Simulation summary

HISS predicts that the (110) surface plane of InGaAlP₃ (Cmc2₁) (3.9 Å film) has an E_vac − E_CBM of 3.16 eV.
r²SCAN predicts that AlVO₃ (C2/m) has a crystal density of 4.361 g/cm³, a mean distance to the closest neighbouring atom of 1.876 Å, a unit-cell edge length a of 10.86 Å, a lattice constant b of 2.891 Å, a c of 6.336 Å and a lattice parameter β (conventional cell) of 105.4 deg.
GGA-PBEsol predicts that Ge substituting for Al in LaYAl2 (P4/mmm) (1 in 16) has a substitution energy of -0.65 eV.
HSE12 predicts that the (010) surface of CsCNSe (Pnma) (12.7 Å film) (remark: doubtful: it includes the strain energy of another functional's geometry) has an E_surf of 0.07 J/m2.
PET-OMAD-S (machine-learned potential) predicts that SrPd2P4 (I4/mmm) has an incompressibility of 103 GPa.
r²SCAN gives the (100) surface plane of MgAg₂Cu (I4̄m2) (5.9 Å film) an E_surf of 1.09 J/m2.
AM05 predicts that NaLi₂Rh₃S₆ (R3̄) has a longitudinal sound velocity vl (polycrystalline) of 5.250 km s⁻¹, a S-wave velocity of the polycrystalline material of 2.921 km s⁻¹ and a Debye temperature from elastic constants of 380.9 K.
HSE06 gives Nb2AsP (P1) a calculated HOMO-LUMO gap of 0.039 eV.
PET-OMat-S (machine-learned potential) gives the (0001) surface plane of Ba₃Sr₃Ca (P6₃/m) (6.9 Å film) an E_surf of 0.23 J/m2.
HSE06 gives TiPd₉Al₂ (P4/mmm) an electronic DOS in a window of about ±0.4 eV centered on the Fermi energy of 0.447 states/eV per atom.
SCAN predicts that a neutral Sn vacancy (site 2 of 3) in ScRu3Sn2 (P-3m1) (36-atom cell, from the pure elements) (remark: doubtful: it includes the strain energy of another functional's geometry) has an energy of formation of 3.55 eV.
r²SCAN gives the neutral point defect Si_{Pt} in CoPtSi (F4̄3m) (24-atom cell) an average outward breathing displacement of the defect's nearest neighbours of 0.055 Å and a displacement d_max of the most displaced host atom of 0.101 Å.
r2SCAN+D3(BJ) gives Rb₂LiRhH₆ (P3̄m1) an E_form of -0.49 eV/atom.
MS1 gives CaYSc₂Se₄ (P2/m) an electronic DOS in a window of about ±0.4 eV centered on the Fermi energy of 0.491 states/eV per atom.
HSE06 gives the neutral point defect Al_{Ti} (site 5 of 5) in TiAl (P3m1) (40-atom cell, Al-rich) (remark: doubtful: it includes the strain energy of another functional's geometry) an energy of formation of -0.09 eV.
GGA-PBEsol predicts that the (100) surface plane of RuPS (P2₁/c) (10.7 Å film) has an ionization potential (IP) of 5.24 eV.
LDA predicts that the neutral point defect Zn_{Mg} in ordered Mg₀.₂₅Cd₀.₂₅Zn₀.₅O (P4̄2m) (32-atom cell, from the pure elements) (remark: doubtful: it includes the strain energy of another functional's geometry) has an energy of formation of 2.20 eV.
HSEsol gives the (010) surface plane of ordered AgCl₀.₅Br₀.₅ (Fmm2) (17.7 Å film) (remark: doubtful: it includes the strain energy of another functional's geometry) an E_surf of 0.09 J/m2.
r2SCAN+D3(BJ) gives the neutral point defect V_{S} (next to 1 Nb and 2 W) in NbW₃S₆Se₂ (Imm2) (24-atom cell) an electronic DOS in a window of about ±0.4 eV centered on the Fermi energy of 0.250 states/eV per atom.
HSE06 predicts that a neutral Ag vacancy in Rb5AgO2Te (P4/mmm) (36-atom cell) has a calculated HOMO-LUMO gap of 0.667 eV, a total spin magnetic moment of the cell of 1 μ_B and a largest local spin magnetic moment μ_spin of 0.564 μ_B.
GGA-PBEsol predicts that the (001) surface plane of Ca₂AgGaN (P2₁/m) (7.4 Å film) has a WF of 2.49 eV.
HSE06 predicts that a neutral F vacancy (site 1 of 3) in CsY2F7 (Cmmm) (40-atom cell, from the pure elements) has an energy of formation of 6.74 eV.
LDA gives a neutral Cl vacancy (site 3 of 6) in Li2AgMnCl6 (P1) (30-atom cell, from the pure elements) (remark: doubtful: it includes the strain energy of another functional's geometry) an energy of formation of 1.99 eV.
HISS gives CaAs2 (P21/m) a volume per atom of 23.1 Å³ per atom.